Formula & Space group & System & Functional & Remark & Mean electronic relative permittivity & Long-wavelength refractive index (mean over directions) \\
\hline
K2SrCdSb2 & P-4m2 & - & AK13 & - & 6.310 & 2.512 \\
Be$_{2}$Ge$_{2}$P$_{3}$Sb & #5 & - & PBEsol & doubtful & 12.98 & 3.603 \\
RbCuMgS$_{2}$ & #67 & - & PBEsol & - & 4.548 & 2.133 \\
InAl$_{2}$As$_{3}$ & #44 & +1% uniaxial strain along [001] & PBEsol & doubtful & 11.00 & 3.317 \\
Ag$_{4}$HF$_{3}$ & #221 & - & PBEsol & doubtful & 10.42 & 3.228 \\
PbGa$_{2}$Se$_{2}$Te$_{2}$ & #66 & - & PBEsol & doubtful & 12.79 & 3.577 \\
SrTiIrAl & #216 & - & PBEsol & doubtful & 35.65 & 5.971 \\
NiPbCl$_{6}$ & #148 & - & EV93 & doubtful & 9.069 & 3.011 \\